Simulation summary

Experiment gives CuV2S4 (spinel, Fd-3m) a band gap of 0 eV (a metal, no gap). Calculations on CuV$_{2}$S$_{4}$ (space group F$\bar{4}$3m) (double counting: fixed, kelvin: 600) with PBEsol+DMFT at 600 K with a fixed double counting, paramagnetic yield a DMFT-calculated electronic gap of the paramagnet of 0.0 eV, a maximum persistent local magnetic moment along one axis in the paramagnetic state (DMFT) of 0.80 μ_B and a max. local √⟨m_z²⟩ (DMFT) of 1.98 μ_B.

With PBEsol+DMFT at 600 K with a fixed double counting, paramagnetic, we obtain for Nb$_{3}$Mn (space group Pm$\bar{3}$n) (double counting: fixed, bands: pbesol, kelvin: 600) a DMFT-calculated electronic gap of the paramagnet of 0.0 eV, a DMFT mass renormalization of 1.87, a DMFT Sommerfeld coefficient per mole of formula units of 20.0 mJ/(mol K²), a long-time local moment from DMFT of 1.51 μ_B and a DMFT local moment μ$_{loc}$ (instantaneous) of 2.6 μ_B.

With PBEsol+DMFT at 600 K with a fixed double counting, paramagnetic, we obtain for Ti$_{3}$Si (space group I$\bar{4}$) (double counting: fixed, bands: pbesol, kelvin: 600) a DMFT-calculated electronic gap of the paramagnet of 0.0 eV, a DMFT mass renormalization of 1.22, a DMFT Sommerfeld coefficient per mole of formula units of 14.9 mJ/(mol K²), a maximum persistent local magnetic moment along one axis in the paramagnetic state (DMFT) of 0.19 μ_B and a max. local √⟨m_z²⟩ (DMFT) of 1.67 μ_B.

Calculations on Mn$_{3}$B (space group I$\bar{4}$) (double counting: fixed, bands: pbesol, kelvin: 600) with PBEsol+DMFT at 600 K with a fixed double counting, paramagnetic yield a DMFT-calculated electronic gap of the paramagnet of 0.0 eV, a DMFT mass renormalization of 2.18, a DMFT Sommerfeld coefficient per mole of formula units of 24.0 mJ/(mol K²), a long-time local moment from DMFT of 0.99 μ_B and a max. local √⟨m_z²⟩ (DMFT) of 2.30 μ_B.